First-principles data

[r2SCAN] Fe3Ni [P4/mmm], (111) surface: surface energy = 2.32 J/m2
[r2SCAN] MgGaAsPo (11-20) [R3m]: surface energy = 0.27 J/m2
[r2SCAN] Mn4Al3Si5 [P4mm], (201) surface: surface energy = 1.34 J/m2
[r2SCAN] Ba2(SO5)(SO3) [Pm], (110) facet: surface energy = 0.26 J/m2
[r2SCAN] Cr3Al2Ge (01-12) [P-3m1]: surface energy = 1.07 J/m2
[r2SCAN] ordered AgThNTe0.5Se0.5 (0001) [R3m]: surface energy = 0.63 J/m2
[r2SCAN] Zn3Fe2SiS8 (001) [P21] (remark: perhaps lowered by a distortion): surface energy = 0.55 J/m2
[r2SCAN] Y2NiIr (10-1) [P21/m], spin-unpolarized: surface energy = 1.29 J/m2
[r2SCAN] CrIrO5 (11-1) [C2]: surface energy = 0.99 J/m2
[r2SCAN] CoBe2Si (211) [Fm-3m], spin-unpolarized: surface energy = 0.73 J/m2
[r2SCAN+U] perovskite NdCrO3 (100): surface energy = 1.69 J/m2
[r2SCAN] YFe2B2 [I4/mmm], (103) surface: surface energy = 2.00 J/m2
[PBEsol] Ti2VGa [Cmcm], (001) surface: surface energy = 2.23 J/m2
[r2SCAN] B5C2N5 (01-18) [P3m1] (remark: may be polar): surface energy = 3.24 J/m2
[r2SCAN+U] Mn2MoF7 (111) [C2221] (remark: may be polar): surface energy = 0.65 J/m2
[r2SCAN+rVV10] BaHgSnTe4 (010) [Fdd2]: surface energy = 0.45 J/m2
[r2SCAN] ordered CdCr2Te0.5S3.5 (01-12) [R3m] (remark: may be polar): surface energy = 0.76 J/m2
[r2SCAN] MnFe6 (30-31) [P-6m2]: surface energy = 2.07 J/m2
[r2SCAN] Ruddlesden–Popper Sr3Ti2O7 (001): surface energy = 0.73 J/m2
[r2SCAN] MnFe3 (331) [Fm-3m]: surface energy = 2.19 J/m2
[r2SCAN] MnRu2Al3 (01-12) [P-3m1]: surface energy = 2.14 J/m2
[r2SCAN] Th5Co2Pd13 (001) [C2/m], spin-unpolarized: surface energy = 1.42 J/m2
[r2SCAN] K8Pb2O7(O2) [P1], (11-1) facet: surface energy = 0.38 J/m2
[r2SCAN] ordered BeGa0.5Al2.5SiN5 (10-1) [P21]: surface energy = 1.91 J/m2
[r2SCAN] TiMnH (111) [Pmma]: surface energy = 2.03 J/m2
[r2SCAN+rVV10] LaSbS (110) [P21/m]: surface energy = 0.81 J/m2
[r2SCAN] LiLa3HfTiO9 [Pc], (010) surface: surface energy = 1.05 J/m2
[r2SCAN+rVV10] SrAs2O6 (20-21) [P-31m]: surface energy = 1.03 J/m2
[r2SCAN] NaAlTe2 (102) [I-42d] (remark: perhaps lowered by a distortion): surface energy = 0.34 J/m2
[r2SCAN] Sr2Bi2O7 (100) [Imma]: surface energy = 1.08 J/m2
[r2SCAN] Fe2MnAl (112) [I4/mmm]: surface energy = 1.90 J/m2
[r2SCAN+rVV10] CdAlSbSe (01-15) [R3m] (remark: may be polar): surface energy = 0.77 J/m2